[r2SCAN+rVV10] Cu(110) (clean surface), Cl atom (bonded to 2 Cu of the surface) of the adsorbed product of the step MoCl5 → MoCl4* + Cl*, at a coverage of 0.93/nm² (remark: the product may have lower forms): Cl(adsorbate)-Cu(surface) bond distance = 2.23 Å, height z (z = 0 at the top heavy atom of the adsorbate-free surface) = 1.9 Å